Computed values

Compound & Symmetry & Case & Functional & Remark & Result \\
\hline
monoclinic Zn(NO$_3$)$_2$·2H$_2$O & P2$_1$/c & (010) face, O termination above O, N, H, half a layer of O, H and Zn, from the bulk band edges & r2SCAN+rVV10 & - & IP 7.48 eV \\
BaMg2Bi2 & P-3m1 & Al on Mg's site, in the growth that favours it most & r2SCAN+rVV10 with HSE06 band edges & - & defect formation enthalpy with the Fermi energy at midgap 0.49 eV \\
BaTa2O6 & P-31m & O vacancy & HSE06 hybrid DFT & further charges may be stable & (0/2+) charge transition level above the VBM 3.84 eV; (0/2+) charge transition level below the CBM 2.09 eV; (-/0) charge transition level above the VBM 4.97 eV; (-/0) charge transition level below the CBM 0.96 eV; (2-/-) charge transition level above the VBM 5.50 eV; (2-/-) charge transition level below the CBM 0.44 eV \\
hollandite Cr$_4$KO$_8$ & - & (110) face, half a layer of K termination above O & r2SCAN meta-GGA & - & perpendicular relaxation of the outermost potassium atoms away from the slab's central plane -0.31 Å \\
sulvanite VCu$_3$S$_4$ & - & N incorporated on the S sublattice (N$_{S}$) & HSE06 hybrid DFT & - & (-/0) charge transition level above the VBM 0.65 eV; (-/0) charge transition level below the CBM 1.38 eV \\
Ca2Ge3O8 & C2/m & (110) surface, ending in O over O and CaGe & r2SCAN meta-GGA & - & surface energy γ 0.99 J m⁻² \\
monoclinic calcium magnesium fluoride CaMg$_2$F$_6$ & C2/m & (010) face, CaMg$_2$F$_6$ termination above CaMg$_2$F$_6$, from the bulk band edges & r2SCAN meta-GGA & - & IP 8.68 eV \\
LaRhIrGe2 & P4/nmm, No. 129 & (1 0 0) face, outermost layer LaRhIrGe2, subsurface LaRhIrGe2 & r2SCAN meta-GGA & - & perpendicular relaxation of the outermost rhodium atoms away from the slab's central plane -0.39 Å; perpendicular relaxation of the outermost iridium atoms away from the slab's central plane 0.09 Å; perpendicular relaxation of the outermost lanthanum atoms away from the slab's central plane -0.22 Å \\
YPS4 & I41/acd & Mg on Y's site, site 8a at 0 0.25 0.38 & r2SCAN with HSE06 band edges & - & number of unpaired electrons per defect of charge +1 0.00; number of unpaired electrons per defect of charge 0 1; number of unpaired electrons per defect of charge -1 0.00 \\
ScTaO4 & Pnc2 & Ta on Sc's site & r2SCAN with HSE06 band edges & further charges may be stable & number of unpaired electrons per defect of charge +2 0.00; number of unpaired electrons per defect of charge +1 1; number of unpaired electrons per defect of charge -1 1; number of unpaired electrons per defect of charge -2 0.00 \\
BiZrO4 & P-1 & (001) surface, ending in O over BiO, from the bulk band edges & r2SCAN meta-GGA & - & IP 6.20 eV \\
rhombohedral dysprosium oxyfluoride & R-3m & missing O atom (V$_{O}$) & r2SCAN with HSE06 band edges & further charges may be stable & emission FWHM at 300 K for hole capture in charge state +1 0.74 eV \\